Simulation summary

cubic strontium stannate (metal: Li) was studied in DFT (r2SCAN), where its reduction limit V_red (vs. Li) equals 1.44 V and its Li capacity of the first reduction step equals 70 mAh/g.